Computed values

Calculations on the aqueous half-reaction [Pd(OH)6]²⁻ + 2 H⁺ + 2 e⁻ ⇌ [Pd(OH)4]²⁻ + 2 H2O with LC-ωPBE-D3(BJ)/SMD//B3LYP-D4 with no outer waters (remark: the same calculation in ωB97M-V/SMD missed its lab check; the method's mean absolute error on like measurements is 0.44 V) yield a standard reduction potential vs SHE of 1.47 V.
With PBE0-D3(BJ)/SMD//B3LYP-D4 with no outer waters, we obtain for the reduction [PtCl2(OH)3(H2O)]⁻ + 2 H⁺ + 2 e⁻ → [PtCl2(OH)(H2O)]⁻ + 2 H2O in aqueous solution (remark: the same calculation in ωB97M-V/SMD missed its lab check; the method's mean absolute error on like measurements is 0.38 V) a standard reduction potential vs SHE of 1.13 V.